MnBa2F6 (#164) / r²SCAN+U / volumetric mass density: 5.43 g/cc / formation energy with respect to competing phases: 12 meV per atom
La3Ba5S8 (#166) / DFT-r2SCAN / volumetric mass density: 4.76 g/cc / formation energy with respect to competing phases: 37 meV per atom / cohesive energy of the solid: 5.24 eV atom⁻¹ / D(EF): 0.37 per eV per atom
ScTi4N5 (C2/m) / DFT-r2SCAN / volumetric mass density: 5.19 g/cc / formation energy with respect to competing phases: 6 meV per atom / cohesive energy of the solid: 6.66 eV atom⁻¹ / D(EF): 0.35 per eV per atom
SnHgAg2TeSe3 (#8) / DFT-r2SCAN / volumetric mass density: 6.33 g/cc / formation energy with respect to competing phases: 12 meV per atom / cohesive energy of the solid: 2.67 eV atom⁻¹ / D(EF): 0.01 per eV per atom
MnTi3B4 (#47) / DFT-r2SCAN / volumetric mass density: 5.16 g/cc / formation energy with respect to competing phases: 17 meV per atom / cohesive energy of the solid: 6.12 eV atom⁻¹ / D(EF): 0.25 per eV per atom
GaTa3N (#63) / DFT-r2SCAN / volumetric mass density: 14.59 g/cc / formation energy with respect to competing phases: 48 meV per atom / cohesive energy of the solid: 7.02 eV atom⁻¹ / D(EF): 0.38 per eV per atom
ZnCo7 (#187) / DFT-r2SCAN / volumetric mass density: 9.07 g/cc / formation energy with respect to competing phases: 63 meV per atom / cohesive energy of the solid: 4.27 eV atom⁻¹ / D(EF): 0.56 per eV per atom
Pt2Fe3 (#139) / DFT-r2SCAN / volumetric mass density: 13.58 g/cc / formation energy with respect to competing phases: 26 meV per atom / cohesive energy of the solid: 5.33 eV atom⁻¹ / D(EF): 0.55 per eV per atom